r2SCAN predicts that RaBa<sub>2</sub>PbTe<sub>4</sub> (space group Cmmm) has a mean atomic volume of 43 Å^3/atom.
r2SCAN+rVV10 gives Mg3HgTe4 (space group P-4m2) a mean atomic volume of 34 Å^3/atom.